Calculated properties

hybrid DFT (HSE06) predicts that Ba4MnTaO8 (Cmmm) has a sizes of the largest moments within atomic spheres (Mn) of 3.38 μB. r2SCAN+rVV10 gives AsAuGeSn (R3m) a field gradient Vzz (Sn) of 3.79 ×10²¹ V/m², a field gradient's asymmetry (Sn) of 0.00, a field gradient Vzz (Ge) of -10.5 ×10²¹ V/m², a field gradient's asymmetry (Ge) of 0.00, a quadrupole coupling size (Ge) of 49.7 MHz and a highest NQR line (Ge) of 8.29 MHz. hybrid DFT (HSE06) gives Ce2Cl2O11Te4 (P-1) a calculated band gap of 2.80 eV. DFT (r2SCAN) gives Cu4Ge4HfSc2 (Immm) a states at the Fermi level of 0.25 per eV per atom. DFT (r2SCAN) gives AlMn2Mo (Fm-3m) a nearest neighbours (Mn–Al) of 2.66 Å and a nearest neighbours (Mn–Mo) of 2.66 Å. r2SCAN shifted to the HSE06 gap with spin–orbit coupling predicts that InNi2SbZr2 (Pm) has a refractive index at long wavelengths of 4.77, an electronic permittivity of 22.8, a refractive index at 589 nm of 4.54, a birefringence at long wavelengths of 0.046, a birefringence at 589 nm of 0.215 and an onset of direct absorption at 1 per μm of 0.52 eV. r2SCAN+rVV10 predicts that BiFr2I6Na (Fm-3m) has an electrons per atom (filled shells, Bi 6s) of 2.0, a band centre from the valence band top (filled shells, Bi 6s) of -9.98 eV, an electrons per atom (filled shells, Bi 6p) of 2.3, an electrons per atom (filled shells, I 5p) of 5.5 and a band centre from the valence band top (filled shells, I 5p) of -1.05 eV. DFT (r2SCAN) gives AlTaTiW (P4mm) a calculated band gap of 0.00 eV. hybrid DFT (HSE06) predicts that Pd7SnAs2Te2 (I4/mmm) has a calculated band gap of 0.00 eV. DFT (r2SCAN) gives Al2CoTi (Cmcm) a reflectance (450 nm) of 50 %, a reflectance (550 nm) of 47 %, a reflectance (633 nm) of 51 % and a reflectance (650 nm) of 52 %. DFT (r2SCAN) gives recoil-free γ-ray resonance absorption by ruthenium-99 in O3RuSr (R-3c) an isomer shift against Ru metal (Ru) of -0.33 mm/s, a quadrupole coupling (Ru) of -0.07 mm/s, a field gradient Vzz (Ru) of -0.88 ×10²¹ V/m² and a field gradient's asymmetry (Ru) of 0.00. r2SCAN+rVV10 gives CsMnNaS3 (Cmcm) an electrons per atom (filled shells, Cs 5p) of 6.0, a band centre from the Fermi level (filled shells, Cs 5p) of -7.84 eV, an electrons per atom (filled shells, Mn 3d) of 5.4, a band centre from the Fermi level (filled shells, Mn 3d) of -3.19 eV, an electrons per atom (filled shells, S 3p) of 4.9 and a band centre from the Fermi level (filled shells, S 3p) of -2.32 eV. DFT (r2SCAN) gives CuNiTe3Zr (C2/m) a calculated band gap with spin-orbit coupling of 0.00 eV. DFT (r2SCAN) gives NbPdRu (C2/m) a resistivity times mean free path along worst axis of 21.1 ×10⁻¹⁶ Ω m². r2SCAN+U+rVV10 predicts that Cl6CsRb2Ti (Pmmn) has an energy above hull of 45 meV/atom and a density of 2.64 g/cm³. hybrid DFT (HSE06) gives Ag4EuSb2 (R-3m) a calculated band gap of 0.00 eV.